Computed values

formula  theory  cohesive energy [eV/atom]  measured
zinc-blende MgSe  AFQMC  3.585  MgSe (phase not stated): cohesive energy = 662 kJ/mol (heats of formation)